Simulation summary

[LDA] Ge4Zn2O4BrCl3 in P1, triclinic (remark: doubtful: it includes the strain energy of another functional's geometry): formation energy referenced to the C2/m phases of Ge2ZnO2Cl2 and Ge2ZnO2Br2 = 1.286 meV per atom
[HSE06] SrHgPb in P63mc (remark: doubtful: it includes the strain energy of another functional's geometry): formation energy = -0.55 eV/atom
[r2SCAN] Nb4W2Mo3 in P-3m1, trigonal: calculated band-gap energy = 0.00 eV
[r2SCAN] CdZnS2 in I-42d, (110) surface, 6.0 Å film: EA = 3.71 eV
[r²SCAN+D3(BJ)] Sb8Se3 in C2/m, Te substituting for Se (3-fold site), 1 in 9: unit-cell edge length a = 7.287 Å, lattice parameter b = 4.213 Å, lattice constant c = 21.29 Å, ⟨d⟩ from the doped site to its 3 NNs = 3.008 Å, volume change per atom = 1.110 %
[LDA] YZr5N6 in C2/m, monoclinic (remark: doubtful: it includes the strain energy of another functional's geometry): formation energy = -2.24 eV/atom
[TPSSh] GaAl3B2P6 in C2, monoclinic, silicon atom occupying a phosphorus lattice site (Si_P) (next to 2 Al and 2 B), site fraction 1/18 (remark: doubtful): calculated maximum bandgap in the neighbourhood of the Fermi energy = 0.430 eV
[HSE06] Na3PoF in Pm-3m, neutral Na vacancy, 40-atom cell: calculated maximum bandgap in the neighbourhood of the Fermi energy = 2.172 eV, calculated energy gap between occupied and unoccupied states = 0.000 eV